First-principles data

GdScCu4 (Pnnm, No. 58) | HSE06 (remark: doubtful: it includes the strain energy of another functional's geometry) | energy per atom referenced to the Pmna atomic arrangement: -1.659 meV per atom